Simulation summary

1. the reaction Co(EtCp)2(g) + 28/3 O3(g) → Co(s) + 14 CO2(g) + 9 H2(g): r2SCAN+rVV10//rev-vdW-DF2 (remark: this method missed its lab check, putting depositions too far uphill) ΔE_rxn (electronic) -70.16 eV, reaction free energy ΔG(T = 200 °C, p_i = 1 bar for each gas) -78.86 eV, reaction free energy ΔG(T = 300 °C, p_i = 1 bar for each gas) -80.42 eV, reaction free energy ΔG(T = 400 °C, p_i = 1 bar for each gas) -81.99 eV
2. O substituting for N at the Σ5 (210)[001] symmetric tilt grain boundary in rock-salt TiN, Γ = 1/0.80 atoms/nm²: RPBE (remark: not checked against measurements) Rice-Wang strengthening energy per solute atom (positive = strengthening, negative = embrittling), solute in its most stable site on either fracture surface -0.39 eV
3. 4H-SiC, Pd_Si, 4H polytype, charge -2, spin 1, on the hexagonal site of Si, about C3v symmetry, nucleus: C with 4 Si at 1.87 to 1.91 Å, 4.8 Å from the atom with the most spin, mean of 3 alike: DD-PBE0 on HSE06 geometries (remark: the ground state is unsure) A_iso(¹³C) 2.54 MHz, axial component b of the carbon-13 hyperfine tensor (A∥ = a + 2b) 0.57 MHz, ∫(ρ↑ − ρ↓) dV over the atom's Voronoi cell 0.009 electrons
4. Si-N hydrolysis at SiF2-NH in the silicon nitride model ring SiF2NH(SiH2NH) (aq), in neat water with 3 additional explicit waters, associative route: ωB97M-V/SMD//B3LYP-D4 (remark: this method missed its lab check; ωB97M-V's Si-N barriers are far below those from measured etch rates) Gibbs free energy of activation ΔG‡ at 25 °C for the greatest climb from the reactants or any previously reached minimum 27.6 kJ/mol, log10 of the Eyring rate constant per bond (s⁻¹) in pure water at 25 °C 8.0
5. amorphous SiO2 bearing 1.4 free OH groups per nm², ligand transfer O* + WOF4 → O-WOF3* + F*, which hands F to a top Si atom (originally bonded to 4 O), lateral cell area of 1.45 nm²: rev-vdW-DF2//r2SCAN+rVV10 (remark: not checked against measurements; one patch of a glass that a learned potential made; the site is in a strained three-membered ring; the surface is metastable, as it has a lower form) adsorption energy of the unreacted molecule (negative = exothermic) -0.79 eV, reaction energy referenced to the separated reactants -1.75 eV, energy change of reaction from isolated reactants to product, best site found -1.87 eV
6. O2 adsorbed on fluorinated rutile GeO2(110), with 5.6 terminal F and 5.6 bridging F per nm², coverage 0.93 per nm², intact: r2SCAN+rVV10 min. nonbonded d(O···F), O in adsorbate, F in surface 2.94 angstrom, largest Δd(O-O) on adsorption -0.001 angstrom
7. Si-Si oxidation step for Si in HF/H2O2/H2O solution (cluster model: SiHF2-SiH3), 3 extra explicit H2O, preassociated etchant at 1 mol/L, multistep oxidation: B3LYP-D4/C-PCM (remark: this method missed its lab check) Gibbs free energy rise ΔG (25 °C, between the two barrier-defining points of ωB97M-V) 49.7 kJ/mol
8. bare Mo(110) surface, Cl atom (in Cl3OW; bonded to W, and to 2 Mo of the surface) of reacted WOCl4 (split into Cl3OW (on Mo) and Cl (on Mo)), 0.89 nm⁻² coverage: PBEsol ΔSCF on r2SCAN+rVV10 geometries (remark: its lab check passed, but had no case like this; other products may be lower) E_B(Cl 2p3/2) (E_F = 0, calibrated to one experimental line) 199.81 eV
9. a bilayer of PtSSe (S-Pt-Se from the bottom) on HfS2 in AbC AcB stacking, sites lettered from the bottom, anions in capitals, strained to a common lattice: r2SCAN+rVV10 (remark: not checked against measurements) vacuum-aligned VBM (upper-side vacuum as zero, at 0.25 of the Γ-to-K path) -5.697 eV, layer-resolved VBM weight (layer 1, numbered bottom to top) 18 %, layer-resolved VBM weight (layer 2, numbered bottom to top) 82 %, conduction band minimum at M relative to the top vacuum level -4.474 eV, contribution of layer 1 from the bottom to the conduction band minimum 99 %, contribution of layer 2 from the bottom to the conduction band minimum 1 %
10. Zn-doped SiGe (F-43m, 6.25% of Ge sites substituted, 1.5×10²¹ cm⁻³), neutral dopants arranged periodically in an ordered alloy, fixed undoped r2SCAN cell, without spin-orbit interaction: LAK on r2SCAN geometries (remark: not checked against measurements) penetration of the Fermi level into the valence band of the impurity-free host with as many holes in a uniform negative background 0.655 eV
11. zinc-blende GaAs in F-43m, Ga on As's site next to interstitial H, net spin 1 μB at charge 0 and 0 μB at charge -1: HSE06 + one-dimensional multiphonon theory (remark: other routes probably dominate; depends on where the coupling is taken; such values missed their lab check badly, and real capture can be far faster) direct MPE electron capture cross section at room temperature (initial charge 0) 1.8e-23 cm², direct MPE electron capture cross section at 450 K (initial charge 0) 2.4e-22 cm², nonradiative electron capture coefficient at room temperature, direct multiphonon emission, for a center initially in charge state 0 8.7e-16 cm³/s, thermal activation energy of σ_n near 300 K, electron capture at q = 0 0.19 eV
12. a-GaZnO (Ga:Zn = 1:2), O atom (bonded to 1 Ga and 2 Zn; 1.60 Å from the defect) at interstitial H (charge +1; as a hydroxyl; nearest metals Zn at 2.2 Å, Ga at 2.5 Å, Zn at 2.5 Å, Zn at 2.9 Å and Ga at 3.0 Å): HSE06 on r2SCAN geometries (remark: such values missed their lab check; a learned potential made the glass) ¹⁷O quadrupolar coupling constant C_Q 3.39 MHz
13. reaction Ru(C2H5)Cp(CO)2* → RuCp(CO)2* + C2H5* on Ru(0001) precovered with 7.5 NH per nm², simulation cell of 1.59 nm² in the surface plane: harmonic transition-state theory on r2SCAN+rVV10//rev-vdW-DF2 (remark: the same calculation in rev-vdW-DF2 missed its lab check on clean surfaces' barriers; the layer has a lower arrangement that the search missed; may be too fast, as any rise to the separated fragments isn't counted) log10 k_fwd (s⁻¹) at 200 °C 2.4, log10 k_fwd (s⁻¹) at 300 °C 4.3, log10 k_fwd (s⁻¹) at 400 °C 5.6
14. hydroxylated bixbyite In2O3(111) surface with 3.4 bridging OH groups per nm², C atom (in C12H33HfN4; bonded to 3 H and N; C-N 1.48 Å) of reacted Hf(NEtMe)4 (turned into C12H33HfN4 (with H from the slab, on O)), 0.56 nm⁻² coverage: r2SCAN ΔSCF on r2SCAN+rVV10 geometries (remark: its lab check passed, but had no case like this; other products may be lower) binding energy E_b of the carbon 1s level with respect to the vacuum level of the surface without adsorbates (calibrated to one measured line) 290.62 eV
15. amorphous InGaZnO_x (In/Ga/Zn molar ratio 1/2/1), O atom (of a hydroxyl; neighbours Ga at 1.90 Å (which has 4 O), Ga at 1.95 Å (5 O); H at 0.967 Å; 0.97 Å from the defect) at interstitial H (charge +1; as a hydroxyl; nearest metals Ga at 2.4 Å, Ga at 2.5 Å, Zn at 2.9 Å, In at 3.1 Å and Ga at 3.2 Å), 1 eV broadening, energies calibrated against the measured ZnO peak: LAK with a full core hole on r2SCAN geometries (remark: such values missed their lab check; a learned potential made the glass) O K-edge absorption threshold (taken at a cross-section of 0.25 Mb) 533.71 eV, O K-edge XAS centroid (528–548 eV) 539.48 eV, photon energy of the 1st of 2 absorption maxima at the oxygen K edge 537.1 eV, O K-edge XAS peak position (peak 2 of 2) 542.4 eV
16. gaseous Mo(PhEt)(CO), name: carbonyl(ethylbenzene)molybdenum: binary-encounter-Bethe (BEB) theory on Hartree-Fock orbitals with an ωB97M-V threshold (remark: not checked against measurements) total electron impact ionisation cross-section at 8 eV 0.986 Å², total electron impact ionisation cross-section at 10 eV 2.58 Å²